Computed values

[DFT-PBE] P2 Pd2 Tb1 (I4/mmm): ρ = 8.61 g/cc, energy relative to competing phases = 24 meV atom⁻¹, density of states at the Fermi level = 0.26 per eV per atom
[DFT-r2SCAN] In1 Pt1 Si1 (R-3m): mean atomic volume = 18.8 A^3/atom
[r²SCAN+rVV10] Au1 Ba1 Pt1 (P63/mmc): mean atomic volume = 26.5 A^3/atom
[DFT-r2SCAN] Y2O2Se (yttrium oxyselenide) (P-3m1): ρ = 5.54 g/cc, energy relative to competing phases = -87 meV atom⁻¹, cohesion energy = 6.71 eV atom⁻¹
[r²SCAN+rVV10] Cl1 Ge1 La1 (R-3m): ρ = 5.15 g/cc, energy relative to competing phases = 99 meV atom⁻¹, cohesion energy = 4.89 eV atom⁻¹, density of states at the Fermi level = 0.32 per eV per atom
[DFT-PBE] TlSe (Fm-3m), (110) surface: work function = 4.61 eV
[DFT-r2SCAN] Fe2 H15 La3 (R3m): formation enthalpy = -0.44 eV atom⁻¹
[r²SCAN+rVV10] Ag1 Al1 Ba2 Si2 (P-4m2): formation enthalpy = -0.39 eV atom⁻¹